{"formula": "Sr4SSe3", "sg": "Cmmm", "xc": "GGA-PBEsol", "hole mass (harmonic mean over directions) [m_e]": 0.425, "shear modulus (Hill average) [GPa]": 30.46, "Young's modulus (Hill average) [GPa]": 75.20, "Poisson's ratio (Hill average)": 0.234, "longitudinal speed of sound in a polycrystal [km/s]": 4.445}
{"formula": "YBiO2S", "sg": "P3m1", "xc": "TASK", "hole mass (harmonic mean over directions) [m_e]": 0.690}
{"formula": "Li2Ga2SeSTe2", "sg": "P1", "xc": "mBJ", "hole mass (harmonic mean over directions) [m_e]": 0.643}
{"formula": "LiLaRhSb", "sg": "F-43m", "xc": "mBEEF", "hole mass (harmonic mean over directions) [m_e]": 0.309}
{"formula": "ZrGe2O6", "sg": "P-31m, no. 162", "xc": "r²SCAN+D3(BJ)-ATM", "hole mass (harmonic mean over directions) [m_e]": 1.911}
{"formula": "AlInZnSe3Te", "sg": "P1, no. 1", "xc": "WC", "hole mass (harmonic mean over directions) [m_e]": 0.266}
{"formula": "PdSrO3", "sg": "P63mc, no. 186", "xc": "GGA-PBEsol", "hole mass (harmonic mean over directions) [m_e]": 2.344, "shear modulus (Hill average) [GPa]": 18.78, "Young's modulus (Hill average) [GPa]": 51.71, "elastic constant C11 [GPa]": 114.7, "elastic constant C12 [GPa]": 36.11}
{"formula": "Cd2Be2S3Te", "sg": "R3m, no. 160", "xc": "r²SCAN", "hole mass (harmonic mean over directions) [m_e]": 0.386}
{"formula": "Rb2KBP2", "sg": "I4/mmm, no. 139", "xc": "r²SCAN", "remark": "doubtful", "hole mass (harmonic mean over directions) [m_e]": 1.265}
{"formula": "BiSe2S3F", "sg": "P1, no. 1", "xc": "r²SCAN+D3(BJ)", "remark": "doubtful: the gap is so narrow that the bands may be inverted", "hole mass (harmonic mean over directions) [m_e]": 0.448}
{"formula": "CaSrNBr", "sg": "P2/m, no. 10", "xc": "GGA-PBEsol", "remark": "doubtful", "hole mass (harmonic mean over directions) [m_e]": 2.048}
{"formula": "MoCa3O6", "sg": "R3, no. 146", "xc": "r²SCAN", "remark": "doubtful", "hole mass (harmonic mean over directions) [m_e]": 4.941}
{"formula": "SiGeBi2Se6", "sg": "P31m, no. 157", "xc": "LDA", "remark": "doubtful: the gap is so narrow that the bands may be inverted", "hole mass (harmonic mean over directions) [m_e]": 0.212}
{"formula": "ZnMg4S5", "sg": "R3m, no. 160", "xc": "r²SCAN+D4", "hole mass (harmonic mean over directions) [m_e]": 0.679}
{"formula": "K2Mg2PSb", "sg": "P4mm", "xc": "GGA-PBEsol", "remark": "doubtful", "hole mass (harmonic mean over directions) [m_e]": 0.557}
{"formula": "InAgCl4", "sg": "I-4, no. 82", "xc": "AK13", "remark": "doubtful", "hole mass (harmonic mean over directions) [m_e]": 4.089}
{"formula": "MgCd2ZnTe4", "sg": "R3m", "xc": "r²SCAN+rVV10+SOC", "hole mass (harmonic mean over directions) [m_e]": 0.231}
{"formula": "Ge3SeTe2", "sg": "Immm, no. 71", "xc": "BLYP", "remark": "doubtful: the gap is so narrow that the bands may be inverted", "hole mass (harmonic mean over directions) [m_e]": 0.033}
{"formula": "HgTeSeS", "sg": "C2/m, no. 12", "xc": "r²SCAN+D4", "hole mass (harmonic mean over directions) [m_e]": 0.589}
{"formula": "MgHg2SnTe4", "sg": "I-4, no. 82", "xc": "r²SCAN", "hole mass (harmonic mean over directions) [m_e]": 0.820}
{"formula": "Sr5Ba3Ge16", "sg": "Pm, no. 6", "xc": "GGA-PBEsol", "hole mass (harmonic mean over directions) [m_e]": 0.319}
{"formula": "NaInW2O8", "sg": "P-3m1", "xc": "GGA-PBEsol", "hole mass (harmonic mean over directions) [m_e]": 2.730, "shear modulus (Hill average) [GPa]": 14.13, "Young's modulus (Hill average) [GPa]": 38.18, "elastic constant C11 [GPa]": 98.21, "elastic constant C12 [GPa]": 55.07}
{"formula": "K2InH5", "sg": "P4/mmm", "xc": "PBEsol+D3(BJ)", "hole mass (harmonic mean over directions) [m_e]": 0.581, "shear modulus (Hill average) [GPa]": 12.97, "Young's modulus (Hill average) [GPa]": 32.10, "elastic constant C11 [GPa]": 39.87, "elastic constant C12 [GPa]": 0.15}
{"formula": "Na2KPO4", "sg": "I-42m, no. 121", "xc": "r²SCAN", "remark": "doubtful", "hole mass (harmonic mean over directions) [m_e]": 4.465}
{"formula": "BiBaLi", "sg": "P-6m2, no. 187", "xc": "r²SCAN", "remark": "doubtful", "hole mass (harmonic mean over directions) [m_e]": 0.161}
{"formula": "Li2Mg2SbP", "sg": "P4mm", "xc": "GGA-PBEsol", "remark": "doubtful", "hole mass (harmonic mean over directions) [m_e]": 0.325}
{"formula": "Tl2CaBr4", "sg": "C2/m, no. 12", "xc": "GGA-PBEsol", "hole mass (harmonic mean over directions) [m_e]": 1.026, "shear modulus (Hill average) [GPa]": 7.71, "Young's modulus (Hill average) [GPa]": 19.29, "Poisson's ratio (Hill average)": 0.251, "longitudinal speed of sound in a polycrystal [km/s]": 2.056, "transverse speed of sound in a polycrystal [km/s]": 1.186}
{"formula": "In2ScYN4", "sg": "Cm, no. 8", "xc": "r²SCAN", "hole mass (harmonic mean over directions) [m_e]": 0.577}
{"formula": "Cd3BeSeTe3", "sg": "Amm2, no. 38", "xc": "GGA-PBEsol", "hole mass (harmonic mean over directions) [m_e]": 0.196, "shear modulus (Hill average) [GPa]": 18.02, "Young's modulus (Hill average) [GPa]": 47.97, "highest zone-centre vibration of the computed cell [cm⁻¹]": 440.9, "Poisson's ratio (Hill average)": 0.331, "longitudinal speed of sound in a polycrystal [km/s]": 3.532}
{"formula": "Nb2VMn3Al6", "sg": "Imm2", "xc": "GGA-PBEsol", "remark": "doubtful: the gap is so narrow that the bands may be inverted", "hole mass (harmonic mean over directions) [m_e]": 0.643}
{"formula": "strontium hexafluorozirconate", "sg": "Fm-3m, no. 225", "xc": "TASK", "remark": "doubtful", "hole mass (harmonic mean over directions) [m_e]": 7.118}
{"formula": "Cd2RbCsP2", "sg": "P4mm, no. 99", "xc": "MGGAC", "hole mass (harmonic mean over directions) [m_e]": 0.593}